Calculated properties

We ran RPBE ΔSCF on r²SCAN+rVV10 geometries on a surface W atom (bonded to 10 W, and to Zn of the adsorbate; level with the adsorbate-free surface's top heavy atom; one of 3 alike) beside intact adsorbed ZnEt2 on bare (110)-oriented tungsten surface (areal coverage of 0.88 per square nanometer) (remark: its lab check passed, but had no case like this; at best metastable, as a reacted form is lower) and found that its core-level W 4f7/2 binding energy (from the Fermi level, calibrated to one measured line) is 31.16 eV and its core-level W 4f7/2 binding-energy shift (relative to the substrate's own line) is -0.23 eV. We ran RPBE//rev-vdW-DF2 on Al(CH3CH(CH2)CH3)3 adsorbed on Al/Sc-terminated Al3Sc(111) precovered with 6.9 Br per nm² (2.03 nm² cell) (remark: the same calculation in rev-vdW-DF2 missed its lab check on clean surfaces; it binds differently on the clean surface) and found that its change in adsorption energy from the clean surface (positive if weaker) is 0.26 eV. We ran TASK on r²SCAN geometries on R3m-structured InGaZnO4 with 7.7×10²⁰ La atoms per cubic centimeter in place of 6.25% of its Zn atoms (layered Ga/Zn ordering, periodically repeated neutral impurities, r2SCAN lattice of the pure host crystal, spin-orbit coupling not included) (remark: not checked against measurements) and found that its Fermi level above the conduction band edge (undoped host with as many electrons in rigid bands) is 0.918 eV and its density of states at the Fermi level (undoped host with as many electrons in rigid bands) is 1.5e+21 per eV per cm³. We ran PBEsol on r²SCAN geometries on Pd substituting for W in amorphous W2C (mean of the per-site values) (remark: not checked against measurements; a learned potential made the glass; only 1 site gave a value; sites were chosen for an easy hop of the host's atom) and found that its binding energy to a neighbouring W vacancy (positive if they attract) is -0.76 eV, its barrier to hop into a neighbouring W vacancy is 0.70 eV and its activation energy of the vacancy hop relative to W's own (barrier difference less binding) is 0.51 eV. We ran PBE0-D3(BJ)//ωB97X-D3(BJ) on the gas-phase dissociative ionization e⁻ + BCl2(hmds) → BCl(hmds) + Cl⁺ + 2 e⁻ (hmds: bis(trimethylsilyl)amido) (remark: not checked against measurements) and found that its thermochemical threshold energy at 0 K is 17.83 eV. We ran ωB97X-D3(BJ) on the gas-phase protolysis GaH2F + H2 → GaH3 + HF and found that its activation entropy at 298 K and 1 bar (from separated reactants, singlet path) is -114.9 J/(mol K) and its zero-point contribution to the activation enthalpy (from separated reactants, singlet path) is 11.5 kJ/mol. We ran RPBE//rev-vdW-DF2 on the reaction CHCHCHCHCHC* → CHCCHCHCHC* + H* on Pt(111) (remark: not checked against measurements) and found that its reaction energy (each species adsorbed separately) is -0.43 eV. We ran G0W0@ωB97X-D3(BJ)//ωB97X-D3(BJ) on gaseous GaH(NMe2)2 (name: bis(dimethylamido)hydridogallium) (remark: not checked against measurements) and found that its binding energy of occupied level 8 (counted from the highest, with levels of like energy grouped) is 14.8 eV, its binding energy of occupied level 9 (counted from the highest, with levels of like energy grouped) is 15.1 eV, its binding energy of occupied level 10 (counted from the highest, with levels of like energy grouped) is 15.3 eV, its binding energy of occupied level 11 (counted from the highest, with levels of like energy grouped) is 15.6 eV, its binding energy of occupied level 12 (counted from the highest, with levels of like energy grouped) is 16.6 eV and its binding energy of occupied level 13 (counted from the highest, with levels of like energy grouped) is 20.0 eV. We ran r²SCAN ΔSCF on r²SCAN+rVV10 geometries on a surface Ge atom (bonded to 3 Ge, and to N of the adsorbate; 0.5 Å below the adsorbate-free surface's top heavy atom; one of 2 alike) beside intact adsorbed ZrCp(NMe2)3 on bare Ge(100) in the p(2×2) buckled-dimer reconstruction (areal coverage of 0.78 per square nanometer) (remark: its lab check passed, but had no case like this; a 3p hole stands in for the 3d one) and found that its core-level Ge 3d5/2 binding energy (from the vacuum level of the adsorbate-free surface, calibrated to one measured line) is 34.22 eV, its core-level Ge 3d5/2 binding-energy shift (relative to the substrate's own line) is 0.42 eV, its initial-state part of the Ge 3d5/2 shift (relative to the substrate's own line) is 0.33 eV and its final-state (screening) part of the Ge 3d5/2 shift (relative to the substrate's own line) is 0.09 eV. We ran r2SCAN on an O atom (bonded to 3 Ga; 3.76 Å from the defect) (the lower in shift of 2 such) at interstitial H (charge +1; as a hydroxyl; nearest metals Ga at 2.4 Å, Ga at 2.4 Å, Ga at 2.6 Å, Ga at 2.7 Å and Ga at 3.4 Å) in Ga2O3 in the amorphous state (remark: not checked against measurements; a learned potential made the glass; without the cell's charged background, about 0.2 eV higher per unit of positive charge; with the core hole its sign may differ) and found that its initial-state O 1s binding-energy shift (relative to its element's mean in the defect-free film) is -0.17 eV and its initial-state O 1s binding-energy shift (relative to the same atom without the defect) is 0.22 eV. When H interstitial in amorphous In-Ge-O (In:Ge = 5:1) (charge: -1, H–In bond: 1.68 Å, nearest O to H: 2.38 Å) is calculated with r2SCAN (remark: a learned potential made the glass; this method's wavenumbers just missed their lab check), the highest harmonic wavenumber of H is 1951 cm-1 and the Bader charge of H is -0.27 e. When Mg on Al's site in Ga7AlAs8 [F-43m] (an ordered alloy) is calculated with DD-RSH-CAM (remark: this method missed its lab check), the highest stable charge is 0.00 e and the lowest stable charge is -1 e.